In experiments on W2B (I4/mcm), the formation enthalpy is -87 kJ/mol, or -0.301 eV/atom (single crystal). With AM05, we obtain for W2B (ditungsten boride) in Pbcn an energy of formation of -0.10 eV/atom.